- BaPbSi2O6 [Cmcm], (100) surface: r2SCAN surface energy 0.90 J/m2
- La3BeTiS7 [P63]: r²SCAN with independent particles and HSE06's gap, where absorption reaches 1 per μm photon energy at which absorption reaches 1 per μm 1.63 eV
- orthorhombic Ge1 Ir2 Te1 [#26]: r²SCAN+rVV10 net moment 0.00 μB/atom
- Cs2Li2HfO4 [Cmce]: HSE06 energy of formation -2.27 eV/atom